DFT results

compound & space group & system & theory & energy per atom referenced to the Pm-ordered phase with 46% unlike pairs [meV/atom] \\
\hline
monoclinic In8P3As5 & Pm & Pm site ordering, fraction of unlike pairs = 54% & MACE-MPA-0 (machine-learned potential) & -2.538 \\